DFT results

## monoclinic HfWO5 (space group Pm, no. 6), neutral tungsten vacancy (site 2 of 2), 28 atoms per supercell
r²SCAN results
average outward displacement of the defect's nearest neighbors: 0.281 angstrom
maximum host-atom displacement Δr_max: 0.548 angstrom

## orthorhombic palladium disulfide (space group Pbca, no. 61)
DFT-LDA results
mean density of states in a window of roughly ±0.4 eV centred on E_F: 0.202 states/eV per atom

## monoclinic MgTl2Cl4 (space group C2/m, no. 12), (001) surface, thickness t = 15.1 Å
HISS results
CBM depth below vacuum: 2.4 eV

## tetragonal TiPd5Sb (space group P4/mmm, no. 123), cadmium-on-antimony substitution, 1 in every 4 substituted
OFR2 results
mean density of states in a window of roughly ±0.4 eV centred on E_F: 0.468 states/eV per atom